{"compound": "amorphous In-Ga-Zn-O (In:Ga:Zn = 2:2:1)", "system": "O atom (neighbours Ga at 1.95 Å (which has 5 O), Zn at 2.09 Å (5 O), In at 2.11 Å (5 O), In at 2.15 Å (6 O)), defect-free quenched configuration #6, spectral broadening 1 eV, measured ZnO peak used as the energy calibration standard", "method": "r2SCAN with half a core hole", "remark": "such values missed their lab check; a learned potential made the glass", "O K-edge onset energy (σ = 0.25 Mb) [eV]": 532.23, "center of mass of the O K-edge XAS spectrum between 528 and 548 eV [eV]": 538.97, "photon energy of the 1st of 2 absorption maxima at the oxygen K edge [eV]": 535.7, "energy of the 2nd of 2 maxima in the oxygen K-edge X-ray absorption spectrum [eV]": 539.7}
{"compound": "low-density amorphous InGaZnO4 (4.75 g/cm³)", "system": "O atom (neighbours Ga at 1.80 Å (which has 4 O), Ga at 1.86 Å (4 O), Ga at 2.27 Å (4 O); 2.59 Å from the defect) at an O vacancy (charge 0; the missing O was bonded to 2 In and 1 Ga; nearest metals Ga at 1.4 Å, In at 2.0 Å, In at 2.0 Å, Ga at 3.1 Å and Zn at 3.1 Å), smeared by 1 eV, energy axis anchored to the peak position measured for ZnO", "method": "r2SCAN with half a core hole", "remark": "such values missed their lab check; a learned potential made the glass", "O K-edge onset energy (σ = 0.25 Mb) [eV]": 531.56, "center of mass of the O K-edge XAS spectrum between 528 and 548 eV [eV]": 538.59, "photon energy of the 1st of 2 absorption maxima at the oxygen K edge [eV]": 534.2, "energy of the 2nd of 2 maxima in the oxygen K-edge X-ray absorption spectrum [eV]": 537.5}
{"compound": "amorphous In-Ga-Zn-O (In:Ga:Zn = 2:1:2)", "system": "O atom (neighbours Zn at 1.97 Å (which has 4 O), In at 2.04 Å (6 O), In at 2.09 Å (5 O)), defect-free quenched configuration #6, spectral broadening 1 eV, measured ZnO peak used as the energy calibration standard", "method": "LAK with a full core hole on r2SCAN geometries", "remark": "such values missed their lab check; a learned potential made the glass", "O K-edge onset energy (σ = 0.25 Mb) [eV]": 531.65, "center of mass of the O K-edge XAS spectrum between 528 and 548 eV [eV]": 538.22, "photon energy of the 1st of 3 absorption maxima at the oxygen K edge [eV]": 533.2, "energy of the 2nd of 3 maxima in the oxygen K-edge X-ray absorption spectrum [eV]": 538.8, "position of the 3rd of 3 oxygen K-edge X-ray absorption peaks [eV]": 543.0}
{"compound": "amorphous In-Ga-Zn oxide (In:Ga:Zn = 3:1:2)", "system": "O atom (neighbours Zn at 1.92 Å (which has 4 O), Ga at 1.92 Å (5 O), In at 2.05 Å (6 O)), defect-free, quenched sample 5, 1 eV broadening, energy scale calibrated to ZnO's measured peak", "method": "LAK with a full core hole on r2SCAN geometries", "remark": "such values missed their lab check; a learned potential made the glass", "O K-edge onset energy (σ = 0.25 Mb) [eV]": 531.53, "center of mass of the O K-edge XAS spectrum between 528 and 548 eV [eV]": 538.52, "photon energy of the 1st of 2 absorption maxima at the oxygen K edge [eV]": 533.4, "energy of the 2nd of 2 maxima in the oxygen K-edge X-ray absorption spectrum [eV]": 538.8}
{"compound": "amorphous In-Zn mixed oxide with a molar In-to-Zn ratio of 5:1", "system": "O atom (neighbours In at 2.12 Å (which has 6 O), In at 2.15 Å (5 O), In at 2.18 Å (6 O)), defect-free quenched configuration #1, spectral broadening 1 eV, measured ZnO peak used as the energy calibration standard", "method": "r2SCAN with a full core hole", "remark": "such values missed their lab check; a learned potential made the glass", "O K-edge onset energy (σ = 0.25 Mb) [eV]": 530.84, "center of mass of the O K-edge XAS spectrum between 528 and 548 eV [eV]": 538.06, "photon energy of the 1st of 3 absorption maxima at the oxygen K edge [eV]": 532.9, "energy of the 2nd of 3 maxima in the oxygen K-edge X-ray absorption spectrum [eV]": 537.7, "position of the 3rd of 3 oxygen K-edge X-ray absorption peaks [eV]": 539.1}
{"compound": "amorphous In-Zn oxide (In:Zn = 1:5)", "system": "O atom (neighbours Zn at 1.94 Å (which has 4 O), Zn at 1.94 Å (4 O), In at 2.06 Å (5 O)), defect-free, quenched sample 6, 1 eV broadening, energy scale calibrated to ZnO's measured peak", "method": "r2SCAN with half a core hole", "remark": "such values missed their lab check; a learned potential made the glass", "O K-edge onset energy (σ = 0.25 Mb) [eV]": 531.48, "center of mass of the O K-edge XAS spectrum between 528 and 548 eV [eV]": 538.39, "photon energy hν of the single maximum in the O K-edge photoabsorption cross-section [eV]": 536.3}
{"compound": "amorphous In-Ga-Zn-O (In:Ga:Zn = 3:2:1)", "system": "O atom (of a hydroxyl; neighbours Ga at 1.99 Å (which has 5 O), In at 2.25 Å (6 O), In at 2.28 Å (6 O); H at 1.008 Å; 1.01 Å from the defect) at interstitial H (charge +1; as a hydroxyl; nearest metals In at 2.6 Å, In at 2.6 Å, Ga at 2.6 Å, Ga at 2.7 Å and In at 3.0 Å), smeared by 1 eV, energy axis anchored to the peak position measured for ZnO", "method": "r2SCAN with a full core hole", "remark": "such values missed their lab check; a learned potential made the glass", "O K-edge onset energy (σ = 0.25 Mb) [eV]": 533.21, "center of mass of the O K-edge XAS spectrum between 528 and 548 eV [eV]": 539.60, "photon energy of the 1st of 2 absorption maxima at the oxygen K edge [eV]": 535.2, "energy of the 2nd of 2 maxima in the oxygen K-edge X-ray absorption spectrum [eV]": 540.5}
{"compound": "amorphous In-Ga-Zn-O (In:Ga:Zn = 2:1:3)", "system": "O atom (neighbours Zn at 1.93 Å (which has 4 O), Zn at 1.96 Å (5 O), Zn at 1.99 Å (4 O), Zn at 2.06 Å (4 O)), defect-free quenched configuration #5, spectral broadening 1 eV, measured ZnO peak used as the energy calibration standard", "method": "LAK with a full core hole on r2SCAN geometries", "remark": "such values missed their lab check; a learned potential made the glass", "O K-edge onset energy (σ = 0.25 Mb) [eV]": 532.33, "center of mass of the O K-edge XAS spectrum between 528 and 548 eV [eV]": 538.31, "photon energy of the 1st of 3 absorption maxima at the oxygen K edge [eV]": 534.7, "energy of the 2nd of 3 maxima in the oxygen K-edge X-ray absorption spectrum [eV]": 536.6, "position of the 3rd of 3 oxygen K-edge X-ray absorption peaks [eV]": 543.9}
{"compound": "amorphous Ga-Zn mixed oxide with a molar Ga-to-Zn ratio of 1:1", "system": "O atom (neighbours Ga at 1.84 Å (which has 4 O), Ga at 1.85 Å (4 O), Ga at 2.01 Å (5 O)), defect-free quenched configuration #2, spectral broadening 1 eV, measured ZnO peak used as the energy calibration standard", "method": "r2SCAN with half a core hole", "remark": "such values missed their lab check; a learned potential made the glass", "O K-edge onset energy (σ = 0.25 Mb) [eV]": 533.23, "center of mass of the O K-edge XAS spectrum between 528 and 548 eV [eV]": 539.28, "photon energy of the 1st of 4 absorption maxima at the oxygen K edge [eV]": 535.6, "energy of the 2nd of 4 maxima in the oxygen K-edge X-ray absorption spectrum [eV]": 538.6, "position of the 3rd of 4 oxygen K-edge X-ray absorption peaks [eV]": 540.5, "photon energy of the 4th of 4 absorption maxima at the oxygen K edge [eV]": 546.0}
{"compound": "amorphous In-Zn oxide (In:Zn = 1:2)", "system": "O atom (neighbours Zn at 1.92 Å (which has 4 O), Zn at 1.95 Å (4 O), Zn at 1.96 Å (4 O), Zn at 2.01 Å (4 O)), defect-free, quenched sample 2, 1 eV broadening, energy scale calibrated to ZnO's measured peak", "method": "r2SCAN with a full core hole", "remark": "such values missed their lab check; a learned potential made the glass", "O K-edge onset energy (σ = 0.25 Mb) [eV]": 532.22, "center of mass of the O K-edge XAS spectrum between 528 and 548 eV [eV]": 538.76, "photon energy of the 1st of 4 absorption maxima at the oxygen K edge [eV]": 534.6, "energy of the 2nd of 4 maxima in the oxygen K-edge X-ray absorption spectrum [eV]": 537.5, "position of the 3rd of 4 oxygen K-edge X-ray absorption peaks [eV]": 542.2, "photon energy of the 4th of 4 absorption maxima at the oxygen K edge [eV]": 546.5}
{"compound": "amorphous In-Ga-Zn-O (In:Ga:Zn = 3:1:1)", "system": "O atom (neighbours In at 2.03 Å (which has 6 O), In at 2.05 Å (6 O), In at 2.10 Å (6 O)), defect-free quenched configuration #8, spectral broadening 1 eV, measured ZnO peak used as the energy calibration standard", "method": "r2SCAN with half a core hole", "remark": "such values missed their lab check; a learned potential made the glass", "O K-edge onset energy (σ = 0.25 Mb) [eV]": 531.40, "center of mass of the O K-edge XAS spectrum between 528 and 548 eV [eV]": 538.73, "photon energy of the 1st of 4 absorption maxima at the oxygen K edge [eV]": 533.1, "energy of the 2nd of 4 maxima in the oxygen K-edge X-ray absorption spectrum [eV]": 535.2, "position of the 3rd of 4 oxygen K-edge X-ray absorption peaks [eV]": 538.5, "photon energy of the 4th of 4 absorption maxima at the oxygen K edge [eV]": 541.5}
{"compound": "amorphous Ga-Zn oxide (Ga:Zn = 1:2)", "system": "O atom (neighbours Ga at 1.92 Å (which has 5 O), Zn at 1.93 Å (4 O), Zn at 1.95 Å (4 O), Zn at 2.39 Å (5 O)), defect-free, quenched sample 1, 1 eV broadening, energy scale calibrated to ZnO's measured peak", "method": "LAK with a full core hole on r2SCAN geometries", "remark": "such values missed their lab check; a learned potential made the glass", "O K-edge onset energy (σ = 0.25 Mb) [eV]": 532.26, "center of mass of the O K-edge XAS spectrum between 528 and 548 eV [eV]": 538.64, "photon energy of the 1st of 3 absorption maxima at the oxygen K edge [eV]": 534.1, "energy of the 2nd of 3 maxima in the oxygen K-edge X-ray absorption spectrum [eV]": 540.5, "position of the 3rd of 3 oxygen K-edge X-ray absorption peaks [eV]": 544.9}
{"compound": "amorphous In-Ga mixed oxide with a molar In-to-Ga ratio of 1:5", "system": "O atom (neighbours Ga at 1.87 Å (which has 4 O), Ga at 1.94 Å (5 O), Ga at 1.96 Å (5 O)), defect-free quenched configuration #7, spectral broadening 1 eV, measured ZnO peak used as the energy calibration standard", "method": "r2SCAN with half a core hole", "remark": "such values missed their lab check; a learned potential made the glass", "O K-edge onset energy (σ = 0.25 Mb) [eV]": 532.55, "center of mass of the O K-edge XAS spectrum between 528 and 548 eV [eV]": 539.20, "photon energy of the 1st of 3 absorption maxima at the oxygen K edge [eV]": 535.3, "energy of the 2nd of 3 maxima in the oxygen K-edge X-ray absorption spectrum [eV]": 537.9, "position of the 3rd of 3 oxygen K-edge X-ray absorption peaks [eV]": 540.5}
{"compound": "amorphous In-Ga-Zn-O (In:Ga:Zn = 2:3:1)", "system": "O atom (neighbours Zn at 1.96 Å (which has 4 O), Zn at 2.02 Å (4 O), In at 2.15 Å (5 O), In at 2.20 Å (5 O)), defect-free quenched configuration #1, spectral broadening 1 eV, measured ZnO peak used as the energy calibration standard", "method": "r2SCAN with half a core hole", "remark": "such values missed their lab check; a learned potential made the glass", "O K-edge onset energy (σ = 0.25 Mb) [eV]": 531.65, "center of mass of the O K-edge XAS spectrum between 528 and 548 eV [eV]": 538.78, "photon energy of the 1st of 3 absorption maxima at the oxygen K edge [eV]": 533.2, "energy of the 2nd of 3 maxima in the oxygen K-edge X-ray absorption spectrum [eV]": 535.6, "position of the 3rd of 3 oxygen K-edge X-ray absorption peaks [eV]": 545.7}
{"compound": "amorphous In-Ga-Zn-O (In:Ga:Zn = 4:2:3)", "system": "O atom (neighbours Zn at 1.91 Å (which has 4 O), In at 2.11 Å (5 O), In at 2.14 Å (6 O), Zn at 2.26 Å (5 O)), defect-free quenched configuration #5, spectral broadening 1 eV, measured ZnO peak used as the energy calibration standard", "method": "r2SCAN with half a core hole", "remark": "such values missed their lab check; a learned potential made the glass", "O K-edge onset energy (σ = 0.25 Mb) [eV]": 531.36, "center of mass of the O K-edge XAS spectrum between 528 and 548 eV [eV]": 538.76, "photon energy of the 1st of 2 absorption maxima at the oxygen K edge [eV]": 534.5, "energy of the 2nd of 2 maxima in the oxygen K-edge X-ray absorption spectrum [eV]": 541.2}
{"compound": "amorphous Ga-Zn oxide (Ga:Zn = 5:1)", "system": "mean spectrum of 8 random O atoms, defect-free, quenched sample 8, 1 eV broadening, energy scale calibrated to ZnO's measured peak", "method": "r2SCAN with half a core hole", "remark": "such values missed their lab check; a learned potential made the glass", "O K-edge onset energy (σ = 0.25 Mb) [eV]": 532.86, "center of mass of the O K-edge XAS spectrum between 528 and 548 eV [eV]": 539.29, "photon energy hν of the single maximum in the O K-edge photoabsorption cross-section [eV]": 535.8}